Computed values

freestanding (001)-oriented tetragonal HfO2 (P42/nmc) thin film with a thickness of 7 cation layers, Miller indices referred to a 3.6 × 3.6 × 5.2 Å cell, clean surface by r2SCAN+rVV10 (remark: not checked against measurements) -> specific surface energy (mean of both faces) 1.77 J/m², energy measured from that of the bulk P21/c monoclinic structure 530.1 meV per cation, E_rel of the parent crystal (reference: bulk monoclinic P21/c) 127.8 meV per cation, absolute difference in E_vac between the top and bottom surfaces 0.01 eV
freestanding (111)-oriented cubic Fm-3m ZrO2 thin film with a thickness of 5 cation layers, in-plane lattice relaxed, with areas as cut, bare, held to its symmetry by r2SCAN on r2SCAN+rVV10 geometries (remark: not checked against measurements; keeps its phase only while its symmetry is held) -> specific surface energy (mean of both faces) 0.93 J/m², energy measured from that of the bulk P21/c monoclinic structure 427.3 meV per cation, absolute difference in E_vac between the top and bottom surfaces 0.00 eV
slab model of the orthorhombic Pca21 Hf0.5Zr0.5O2 (110) surface (free-standing, 7 cation layers), spontaneous polarization along c, Hf/Zr/Hf/Zr plane sequence, bare slab by PBEsol on r2SCAN+rVV10 geometries (remark: not checked against measurements) -> specific surface energy (mean of both faces) 1.70 J/m², energy measured from that of the bulk P21/c monoclinic structure 612.3 meV per cation, E_rel of the parent crystal (reference: bulk monoclinic P21/c) 55.8 meV per cation, absolute difference in E_vac between the top and bottom surfaces 0.14 eV